| Crystal | Space group | Functional | Volume [Å³ per atom] |
|---|---|---|---|
| ordered Si0.5Sn0.5 | Pmma, no. 51 | LAK | 28.1 |